DFT results

The (100) face of Al5 Zn3 in P4/mmm (terminated by half a layer of Zn2Al2 over ZnAl3) was studied in r²SCAN, where its mean in-plane tensile surface stress equals 1.4 N/m.

The (01-1) face of Ag1 B1 Se2 in P-1 (terminated by Se over Ag) was studied in r2SCAN+rVV10, where its mean in-plane tensile surface stress equals -0.1 N/m.

The (100) face of As1 Fe2 La1 N1 in Cmcm (terminated by As1 Fe2 La1 N1 over As1 Fe2 La1 N1) was studied in r²SCAN, where its mean in-plane tensile surface stress equals 0.3 N/m.

The (001) surface of TaNiB2 in Pnma (ending in B over Ta) was studied in r²SCAN, where its mean in-plane tensile surface stress equals 3.7 N/m.

The (001) face of lithium hydrogen selenite in P212121 (terminated by O over H) was studied in r²SCAN, where its mean in-plane tensile surface stress equals 0.2 N/m.

Within r²SCAN, the (101) surface of Pd4S in P-421c (ending in half a plane of Pd over Pd) is found to have a mean in-plane tensile surface stress of 0.5 N/m.

The (100) face of gamma-Bi2MoO6 (terminated by O (out of 3 O) over 2 O (out of 3 O) and O) was studied in r²SCAN, where its mean in-plane tensile surface stress equals 0.3 N/m.

Within r²SCAN, the (001) face of Ba1 Fe2 P2 in I4/mmm (terminated by half a layer of Ba over P) is found to have a mean in-plane tensile surface stress of 0.6 N/m.

Within r²SCAN, the (131) surface of ScGe3 in Cmcm (ending in 2 Ge over Ge) is found to have a mean in-plane tensile surface stress of 1.0 N/m.

Within r²SCAN, the (001) face of Ag2 F8 Ni1 Rh1 in P2/m (terminated by half a layer of Ag over 2 F) is found to have a mean in-plane tensile surface stress of -0.1 N/m.

The (110) face of Cs2 I6 Po1 in Fm-3m (terminated by half a layer of I over Cs2PoI2) was studied in r2SCAN+rVV10, where its mean in-plane tensile surface stress equals 0.0 N/m.

The (001) face of scheelite-type calcium molybdenum oxide in I41/a (terminated by 2 O over CaMo) was studied in r²SCAN, where its mean in-plane tensile surface stress equals 1.0 N/m.